| crystal | case | theory | result |
|---|---|---|---|
| SiHCl3 on p(2×2)-O/Ru(0001), 0.25 ML O in hcp hollows | coverage 0.99 per nm², reacted: split into SiCl2 (on O and Ru), H (on Ru) and Cl (on Ru), 1 Si-H and 1 Si-Cl bonds opened | rev-vdW-DF2 | shortest interfacial Si-Ru bond, adsorbate Si to substrate Ru 2.39 Å |
| SiI adsorbed on CsCl-type RuSi(110) with Ru/Si termination | - | rev-vdW-DF2 | nearest-neighbour Si_ads–Ru_surf distance 2.31 Å; shortest Si-Si bond length at the adsorbate/surface interface 2.77 Å; intra-adsorbate Si–I bond length 2.45 Å |